Calculated properties

According to r2SCAN, Sr3LaAg4 (No. 123) has a Sr 4d partial density of states at the Fermi level per eV per Sr atom of 1.02, a La 5d partial density of states at the Fermi level per eV per La atom of 1.37, a La 4f partial density of states at the Fermi level per eV per La atom of 0.16 and an Ag 4d partial density of states at the Fermi level per eV per Ag atom of 0.051.
According to r2SCAN, Zr2VGe2 (No. 127) has a Zr 4d partial density of states at the Fermi level per eV per Zr atom of 0.70, a V 3d partial density of states at the Fermi level per eV per V atom of 1.10, a Ge 4s partial density of states at the Fermi level per eV per Ge atom of 0.008 and a Ge 4p partial density of states at the Fermi level per eV per Ge atom of 0.087.
At the r2SCAN level, VCrIrSi (No. 216) shows a V 3d partial density of states at the Fermi level per eV per V atom of 0.27, a Cr 3d partial density of states at the Fermi level per eV per Cr atom of 0.53, an Ir 5d partial density of states at the Fermi level per eV per Ir atom of 0.20 and a Si 3p partial density of states at the Fermi level per eV per Si atom of 0.018.
At the r2SCAN level, cubic perovskite SrNbO3 shows a Sr 4d partial density of states at the Fermi level per eV per Sr atom of 0.046, a Nb 4d partial density of states at the Fermi level per eV per Nb atom of 0.97 and an O 2p partial density of states at the Fermi level per eV per O atom of 0.053.
At the r2SCAN level, La10Sn4O3 (I4/mmm) shows a La 5d partial density of states at the Fermi level per eV per La atom of 1.12, a La 4f partial density of states at the Fermi level per eV per La atom of 0.17, a Sn 5s partial density of states at the Fermi level per eV per Sn atom of 0.010, a Sn 5p partial density of states at the Fermi level per eV per Sn atom of 0.26 and an O 2p partial density of states at the Fermi level per eV per O atom of 0.064.
At the r2SCAN level, YAg4Au (F-43m) shows an Y 4d partial density of states at the Fermi level per eV per Y atom of 1.22, an Ag 4d partial density of states at the Fermi level per eV per Ag atom of 0.085 and an Au 5d partial density of states at the Fermi level per eV per Au atom of 0.028.
According to r2SCAN, Mg3ScS4 (No. 139) has a Sc 3d partial density of states at the Fermi level per eV per Sc atom of 1.92 and a S 3p partial density of states at the Fermi level per eV per S atom of 0.029.
At the r2SCAN level, MgAu4Zn2Ga (No. 166) shows an Au 5d partial density of states at the Fermi level per eV per Au atom of 0.058, a Zn 3d partial density of states at the Fermi level per eV per Zn atom of 0.005, a Ga 4s partial density of states at the Fermi level per eV per Ga atom of 0.15 and a Ga 4p partial density of states at the Fermi level per eV per Ga atom of 0.27.
According to r2SCAN, Sr2Zn3AlSi4 (No. 115) has a Sr 4d partial density of states at the Fermi level per eV per Sr atom of 0.14, a Zn 3d partial density of states at the Fermi level per eV per Zn atom of 0.009, an Al 3p partial density of states at the Fermi level per eV per Al atom of 0.11 and a Si 3p partial density of states at the Fermi level per eV per Si atom of 0.16.
At the r2SCAN level, LaCu (No. 221) shows a La 5d partial density of states at the Fermi level per eV per La atom of 0.84, a La 4f partial density of states at the Fermi level per eV per La atom of 0.12 and a Cu 3d partial density of states at the Fermi level per eV per Cu atom of 0.11.
According to r2SCAN, La3Rh4In7 (No. 12) has a La 5d partial density of states at the Fermi level per eV per La atom of 0.53, a La 4f partial density of states at the Fermi level per eV per La atom of 0.079, a Rh 4d partial density of states at the Fermi level per eV per Rh atom of 0.48, an In 5s partial density of states at the Fermi level per eV per In atom of 0.048 and an In 5p partial density of states at the Fermi level per eV per In atom of 0.36.
According to r²SCAN+rVV10, Rb2Pa2UTe6 (No. 12) has a Pa 6d partial density of states at the Fermi level per eV per Pa atom of 0.36, a Pa 5f partial density of states at the Fermi level per eV per Pa atom of 1.24, a U 6d partial density of states at the Fermi level per eV per U atom of 0.63, a U 5f partial density of states at the Fermi level per eV per U atom of 0.15, a Te 5s partial density of states at the Fermi level per eV per Te atom of 0.005 and a Te 5p partial density of states at the Fermi level per eV per Te atom of 0.051.
According to r2SCAN, CaIrAl (No. 57) has a Ca 3d partial density of states at the Fermi level per eV per Ca atom of 0.20, an Ir 5d partial density of states at the Fermi level per eV per Ir atom of 0.35 and an Al 3p partial density of states at the Fermi level per eV per Al atom of 0.38.
According to r2SCAN, V12Rh3Pt (No. 47) has a V 3d partial density of states at the Fermi level per eV per V atom of 0.78, a Rh 4d partial density of states at the Fermi level per eV per Rh atom of 0.31 and a Pt 5d partial density of states at the Fermi level per eV per Pt atom of 0.30.
According to r2SCAN, Ti11Rh4Pd9 (Cmmm) has a Ti 3d partial density of states at the Fermi level per eV per Ti atom of 0.92, a Rh 4d partial density of states at the Fermi level per eV per Rh atom of 0.19 and a Pd 4d partial density of states at the Fermi level per eV per Pd atom of 0.21.
At the r2SCAN level, cubic perovskite BaNbO3 (No. 221) shows a Ba 5d partial density of states at the Fermi level per eV per Ba atom of 0.049, a Nb 4d partial density of states at the Fermi level per eV per Nb atom of 1.01 and an O 2p partial density of states at the Fermi level per eV per O atom of 0.056.